Simulation summary

We ran r2SCAN+rVV10 on a freestanding (111)-oriented ZrO2 thin film 5 cation layers thick, cut from the ferroelectric orthorhombic Pca2_1 phase (polarization axis c, -1.5% applied biaxial strain, 1 OH⁻ bound to the positively poled surface and as many H⁺ to the negatively poled one per 44 Å² cell) (remark: not checked against measurements) and found that its average M–O_2c bond length on the negative polar face is 2.00 Å, its avg. O Bader charge (bound to 2 cations, negative polar face) is -1.28 e, its average M–O_3c bond length on the negative polar face is 2.14 Å, its avg. O Bader charge (bound to 3 cations, negative polar face) is -1.34 e, its average M–O_4c bond length on the negative polar face is 2.18 Å and its avg. O Bader charge (bound to 4 cations, negative polar face) is -1.34 e. We ran r2SCAN+rVV10 on a free-standing (100) film of 6 cation layers cut from antipolar orthorhombic (Pbca) HfO2 (indexed on a 10.0 × 5.2 × 5.0 Å cell, bare) (remark: not checked against measurements) and found that its average bond length d_avg of surface O coordinated to 2 metal atoms is 1.98 Å, its average Bader charge on surface O atoms bonded to 2 cations is -1.23 e, its average bond length d_avg of surface O coordinated to 4 metal atoms is 2.21 Å and its average Bader charge on surface O atoms bonded to 4 cations is -1.36 e. We ran r2SCAN+rVV10 on a free-standing (011) film of 12 cation layers cut from polar orthorhombic (Pca21) Hf0.5Zr0.5O2 (polar axis c, Hf and Zr in alternate planes, with 1 × (OH⁻ added on the positive face and H⁺ added on the negative face) per 37 Å² cell) (remark: not checked against measurements) and found that its average M–O_2c bond length on the negative polar face is 2.06 Å, its avg. O Bader charge (bound to 2 cations, negative polar face) is -1.31 e, its average M–O_3c bond length on the negative polar face is 2.12 Å, its avg. O Bader charge (bound to 3 cations, negative polar face) is -1.31 e, its average bond length of OH coordinated to 2 cations on the negatively polarized surface is 2.21 Å and its mean net charge from Bader analysis of OH with 2 cation neighbours on the polarisation's negative face is -0.72 e.